Computed values

Within r2SCAN meta-GGA, Ti4MnCo (space group P4/mmm) is found to have a formation enthalpy of -0.13 eV per atom.
Within r2SCAN+rVV10, Ag5MnCl12 (space group C2/m) is found to have a formation enthalpy of -0.74 eV per atom.
Within r2SCAN meta-GGA, La2ZrIrAs2O2 (space group P-4m2) is found to have a formation enthalpy of -2.25 eV per atom.
Sr2CaIr (space group Pnma) was studied in r2SCAN meta-GGA, where its formation enthalpy equals -0.22 eV per atom.
Cs2NpS2Cl2 (space group I4/mmm) was studied in r2SCAN+rVV10, where its formation enthalpy equals -2.08 eV per atom.
Within r2SCAN meta-GGA, La6ReO12 (space group R-3) is found to have a formation enthalpy of -3.34 eV per atom.
Co2NiIr2 (space group P-1) was studied in r2SCAN meta-GGA, where its formation enthalpy equals 0.03 eV per atom.
Within r2SCAN meta-GGA, ScNiGe3 (space group Cmmm) is found to have a formation enthalpy of -0.47 eV per atom.
Cs2HfSe3 (space group Cmcm) was studied in r2SCAN+rVV10, where its formation enthalpy equals -1.62 eV per atom.
ZrTaSi2As2 (space group P4mm) was studied in r2SCAN meta-GGA, where its formation enthalpy equals -0.69 eV per atom.
Within r2SCAN meta-GGA, Er2Pd2In (space group P4/mbm) is found to have a formation enthalpy of -0.96 eV per atom.
CoPt6Zn (space group P4/mmm) was studied in r2SCAN meta-GGA, where its formation enthalpy equals -0.26 eV per atom.
Within r2SCAN meta-GGA, Ca3Au (space group Pnma) is found to have a formation enthalpy of -0.50 eV per atom.
La2Pt4SnSi3 (space group P-4m2) was studied in r2SCAN meta-GGA, where its formation enthalpy equals -1.09 eV per atom.
LaTiMnGe2 (space group I-4m2) was studied in r2SCAN meta-GGA, where its formation enthalpy equals -0.71 eV per atom.
La2CrPt3As4 (space group P-4m2) was studied in r2SCAN meta-GGA, where its formation enthalpy equals -0.98 eV per atom.
Within r2SCAN meta-GGA, ScPd3Sn2 (space group Cmmm) is found to have a formation enthalpy of -0.64 eV per atom.
Within r2SCAN meta-GGA, Sc4CoNi (space group C2/c) is found to have a formation enthalpy of -0.20 eV per atom.
Within r2SCAN+U, Cu4Te5O12Cl4 (space group P4/n) is found to have a formation enthalpy of -1.03 eV per atom.
Within r2SCAN meta-GGA, SrLa3Pd8 (space group R3m) is found to have a formation enthalpy of -0.77 eV per atom.
Within r2SCAN+rVV10, Rb3MgCd2Cl9 (space group P-3m1) is found to have a formation enthalpy of -1.97 eV per atom.
Within r2SCAN+rVV10, InPS4 (space group C2/m) is found to have a formation enthalpy of -0.48 eV per atom.
Within r2SCAN+rVV10, BaLaCl5 (space group C2/c) is found to have a formation enthalpy of -2.94 eV per atom.
TiVF6 (space group R-3) was studied in r2SCAN+U, where its formation enthalpy equals -3.45 eV per atom.